Calculated properties

(0001)-oriented α-Al₂O₃ with its surface hydroxylated to 15.3 bridging OH per nm², N atom (bonded to 2 C and Zr) of intact adsorbed Zr(NMe2)4, coverage 0.73 per nm²
functional: HSE06 ΔSCF on r2SCAN+rVV10 geometries
remark: not checked against measurements
N 1s binding energy shift with respect to N bound to 2 C and one Zr in gas-phase TDMAZr: -1.38 eV

bare Si(100) in the p(2×2) buckled-dimer reconstruction, N atom (bonded to 2 C and Zr) of intact adsorbed ZrCp(NMe2)3, coverage 0.85 per nm²
functional: HSE06 ΔSCF on r2SCAN+rVV10 geometries
remark: not checked against measurements; partly dissociated, with a bond stretched by over 18%
ΔBE(N 1s) relative to N bound to 2 C and Zr in CpZr(NMe2)3 vapor: 0.25 eV